compound	system	method	IAO partial charge of Ce [e]	mean intrinsic atomic orbital charge per oxalate ligand [e]	IAO charge per coordinated H2O (avg.) [e]	maximum hydrogen IAO charge [e]	Ce atomic spin density
aqueous species Ce(C₂O₄)₂(H₂O)₄⁻	dodecahedral, doublet, ligand bound by 4 carboxyl O; ligand, in any protonation state: oxalate	ωB97M-V/SMD//B3LYP-D4 with no outer waters	1.40	-1.49	0.14	0.426	1.01